DFT results

trigonal ordered PbGe0.5Sn0.5 in No. 156, -2.4% biaxial strain in the (0001) plane | DFT (r2SCAN) | mean atomic volume: 34.0 Å³ per atom